Q: What does the study of a defect in HSE06 (on r2SCAN's structures) give for a tungsten substitutional on tantalum (W_Ta) in rhombohedral Pb3Ta4O13 (R3m, #160)?
A: The HSE06 donor transition level of the dopant below the conduction-band minimum is 0.90 eV, the HSE06 acceptor ionisation energy of the defect, measured from the top of the valence band is 3.51 eV and the distance of the deepest charge transition level from the closer band edge, calculated with HSE06 is 0.90 eV.